Computed values

1. tetragonal Fe1 Mo4 Ta5 (P4/mmm), neutral iron vacancy (VFe), 40 atoms per supercell: r2SCAN+rVV10 electronic DOS in a window of about ±0.4 eV centered on the Fermi energy 0.706 states/eV per atom, spin polarization ratio near the Fermi energy 0.88 %, largest on-site spin moment 1.815 Bohr magnetons
2. rhombohedral C3 N1 Nb2 Ti2 (R$\bar{3}$m): DFT-PBEsol bulk modulus 299 GPa
3. Fe8CoNi (P3m1): DFT-PBEsol heat of formation 0.00 eV/atom
4. triclinic Bi1 Nb1 O4 (P$\bar{1}$), molybdenum replacing bismuth (MoBi) (6-fold site), site fraction 1/4: r2SCAN+D3(BJ)-ATM substitutional energy -0.08 eV